[ωB97M-V/SMD//B3LYP-D4] second intermediate in the aqueous cleavage of the Si-Si bond of SiH2(OH)-Si(SiH3)3 (a cluster model of silicon) by HF, 3 further explicit waters, etchant at 1 mol/L, associative path; at this point: with the bond broken and a new group on the center: intrinsic atomic orbital (IAO) charge on the Si center = 1.45 e, leaving-silicon IAO charge = -0.50 e, Wiberg bond index of the newly formed Si–F bond = 0.61
[ωB97M-V/SMD//B3LYP-D4] third transition state in the aqueous cleavage of the Si-H bond of Si(GeH3)2(SiH3)-H (a cluster model of SiGe) by OH⁻, 3 further explicit waters, etchant at 1 mol/L, associative path; at this point: H transfer: intrinsic atomic orbital (IAO) charge on the Si center = 0.60 e, leaving-hydrogen IAO charge = -0.45 e
[ωB97M-V/SMD//B3LYP-D4] intermediate in the aqueous cleavage of the Si-Si bond of Si(GeH3)2(OH)-SiH3 (a cluster model of SiGe) by water, 3 further explicit waters, in pure water, direct path with no adduct; at this point: with the bond broken and a new group on the center: intrinsic atomic orbital (IAO) charge on the Si center = 1.09 e, leaving-silicon IAO charge = -0.19 e
[ωB97M-V/SMD//B3LYP-D4] third transition state in the aqueous cleavage of the Si-Si bond of Si(OH)3-SiH3 (a cluster model of silicon) by OH⁻, 2 further explicit waters, etchant at 1 mol/L, associative path; at this point: H transfer: intrinsic atomic orbital (IAO) charge on the Si center = 1.91 e, leaving-silicon IAO charge = -0.07 e